[r2SCAN+rVV10 and r2SCAN] AgP3Se6 (C2): elastic constant (C11) = 82.8 GPa, elastic constant (C12) = 27.2 GPa, elastic constant (C13) = 7.8 GPa, elastic constant (C22) = 41.8 GPa, elastic constant (C23) = 9.1 GPa, elastic constant (C33) = 33.3 GPa
[r²SCAN] hexagonal Sr3C3Te (No. 187): elastic constant (C11) = 82.0 GPa, elastic constant (C12) = 52.3 GPa, elastic constant (C13) = 18.4 GPa, elastic constant (C33) = 95.2 GPa, elastic constant (C44) = 26.0 GPa
[r²SCAN] tetragonal CdZnGe2P4 (No. 82): elastic constant (C16) = 0.0 GPa
[r2SCAN and HSE06] Gd3Lu13O24 (C2): elastic constant (C11) = 258 GPa, elastic constant (C12) = 118 GPa, elastic constant (C13) = 98.8 GPa, elastic constant (C22) = 238 GPa, elastic constant (C23) = 120 GPa, elastic constant (C33) = 259 GPa
[r2SCAN and PBEsol+U] cubic Na10EuSn12 (No. 217): elastic constant (C11) = 34.7 GPa, elastic constant (C12) = 18.0 GPa, elastic constant (C44) = 16.2 GPa
[r2SCAN+U and HSE06] monoclinic Bi3MnO7 (No. 6): elastic constant (C11) = 131 GPa, elastic constant (C12) = 53.5 GPa, elastic constant (C13) = 62.0 GPa, elastic constant (C22) = 204 GPa, elastic constant (C23) = 60.7 GPa, elastic constant (C33) = 157 GPa
[r2SCAN and HSE06] Na6CoSe4 (P63mc): elastic constant (C11) = 50.2 GPa, elastic constant (C12) = 25.3 GPa, elastic constant (C13) = 18.2 GPa, elastic constant (C33) = 42.3 GPa, elastic constant (C44) = 12.7 GPa
[r2SCAN and HSE06] cubic GdNiBi (No. 216): elastic constant (C11) = 180 GPa, elastic constant (C12) = 38.0 GPa, elastic constant (C44) = 41.8 GPa
[r²SCAN] Ag2Al2SeS3 (C2): elastic constant (C44) = 25.7 GPa, elastic constant (C55) = 16.5 GPa, elastic constant (C66) = 25.7 GPa, elastic constant (C15) = -8.8 GPa, elastic constant (C25) = 0.0 GPa, elastic constant (C35) = 2.8 GPa
[r²SCAN] orthorhombic BaSrAl4O8 (No. 44): elastic constant (C11) = 153 GPa, elastic constant (C12) = 52.8 GPa, elastic constant (C13) = 45.0 GPa, elastic constant (C22) = 194 GPa, elastic constant (C23) = 68.7 GPa, elastic constant (C33) = 151 GPa
[r²SCAN] rhombohedral trizinc tellurate (No. 146): elastic constant (C15) = -6.0 GPa
[r²SCAN] Cu2HgSiS4 (Pmn21): elastic constant (C11) = 122 GPa, elastic constant (C12) = 61.6 GPa, elastic constant (C13) = 53.7 GPa, elastic constant (C22) = 115 GPa, elastic constant (C23) = 49.8 GPa, elastic constant (C33) = 154 GPa
[r²SCAN] monoclinic ditantalum pentoxide (No. 8): elastic constant (C11) = 298 GPa, elastic constant (C12) = 106 GPa, elastic constant (C13) = 82.2 GPa, elastic constant (C22) = 256 GPa, elastic constant (C23) = 66.4 GPa, elastic constant (C33) = 291 GPa
[r²SCAN] monoclinic ScGa7N8 (No. 8): elastic constant (C44) = 95.1 GPa, elastic constant (C55) = 85.1 GPa, elastic constant (C66) = 86.1 GPa, elastic constant (C15) = -1.3 GPa, elastic constant (C25) = 2.7 GPa, elastic constant (C35) = -0.7 GPa
[r2SCAN+rVV10 and r2SCAN] In2Se2S (I41md): elastic constant (C11) = 49.4 GPa, elastic constant (C12) = 10.1 GPa, elastic constant (C13) = 7.8 GPa, elastic constant (C33) = 33.0 GPa, elastic constant (C44) = 11.8 GPa, elastic constant (C66) = 0.7 GPa
[r²SCAN] orthorhombic MgZnO2 (No. 33): elastic constant (C44) = 47.0 GPa, elastic constant (C55) = 46.4 GPa, elastic constant (C66) = 44.6 GPa
[r2SCAN+rVV10 and r2SCAN] tetragonal BaIn2Te4 (No. 97): elastic constant (C11) = 38.3 GPa, elastic constant (C12) = 16.0 GPa, elastic constant (C13) = 15.2 GPa, elastic constant (C33) = 61.2 GPa, elastic constant (C44) = 16.9 GPa, elastic constant (C66) = 15.0 GPa
[r2SCAN+U and HSE06] tetragonal SrLaMo2O8 (No. 82): elastic constant (C16) = 21.3 GPa
[PBEsol+U] hexagonal Ba3Fe2PtO9 (No. 186): elastic constant (C11) = 219 GPa, elastic constant (C12) = 84.2 GPa, elastic constant (C13) = 74.1 GPa, elastic constant (C33) = 234 GPa, elastic constant (C44) = 41.1 GPa
[r2SCAN+U and HSE06] monoclinic CoMn2SiO4 (No. 8): elastic constant (C46) = -11.8 GPa
[r²SCAN] Ga8As7P (F-43m): elastic constant (C11) = 120 GPa, elastic constant (C12) = 51.4 GPa, elastic constant (C44) = 61.8 GPa
[r2SCAN and HSE06] NaO3 (Imm2): elastic constant (C44) = 15.0 GPa, elastic constant (C55) = 8.0 GPa, elastic constant (C66) = 10.8 GPa
[r²SCAN] monoclinic Ag4CdSi2S7 (No. 9): elastic constant (C46) = 0.4 GPa
[r2SCAN+U and HSE06] orthorhombic Gd3FeO6 (No. 36): elastic constant (C11) = 241 GPa, elastic constant (C12) = 82.2 GPa, elastic constant (C13) = 92.3 GPa, elastic constant (C22) = 232 GPa, elastic constant (C23) = 91.1 GPa, elastic constant (C33) = 290 GPa